| formula | case | theory | remark | result |
|---|---|---|---|---|
| C16 copper dialuminide | Fe substituting for Al | PBEsol | not checked against measurements | P<sub>min</sub>, lowest principal value of the elastic dipole tensor P<sub>ij</sub> (P > 0 for expansion) -6.8 eV; intermediate eigenvalue of the elastic dipole tensor (positive for lattice expansion) -3.7 eV; highest principal component of the elastic dipole tensor, P<sub>max</sub> (positive for expansion of the host) -2.5 eV |
| gaseous Hf(SH) | name: (sulfanyl)hafnium | CCSD(T)//ωB97X-D3(BJ) | not checked against measurements; the neutral has a lower form | IP_vert 6.83 eV; adiabatic ionization potential 6.75 eV; vertical electron affinity 0.55 eV; adiabatic electron affinity (anion optimises to a rearranged structure) 2.94 eV |